hydroxylated α-cristobalite SiO₂(101) (single silanols, 4.9 OH/nm²), band of the Si-O stretch of OH bonded to Si (mixed with the motion of the slab's own bonds; one mode per cell) at the reacting site after the step O-Hf(OMe)3* + H2S → O-Hf(OMe)2(SH)* + MeOH (earlier: Hf(OMe)4 monomer binds at O-H and loses OMe as MeOH), computational cell 1.6 nm² in area
functional: r²SCAN+rVV10
remark: not checked against measurements; the product may have lower forms
infrared intensity (per cell, field normal to the surface): 24 km/mol

β-Si₃N₄(0001) with 6.0 NH₂/nm² and 6.0 NH/nm², band of the symmetric N-H stretch of weakly hydrogen-bonded NH2 bonded to Hf and Si (2 modes per cell) at the reacting site after the step N-HfCl3* + N2H4 → N-HfCl2(NHNH2)* + HCl (earlier: HfCl4 binds at N-H and loses Cl as HCl), computational cell 1.5 nm² in area
functional: PBEsol
remark: not checked against measurements; the product may have lower forms; rough, from few k-points
infrared intensity (per cell, summed over both in-plane directions): 330 km/mol